First-principles data

crystal  symmetry  functional  lowest optical phonon at the zone centre (negative if imaginary) [cm⁻¹]
Ti3RuCN3  P4mm, no. 99  PET-MAD-S 1.6 (machine-learned potential)  -61.13
Ta3PtN  Pmmm, no. 47  DFT-PBEsol  74.03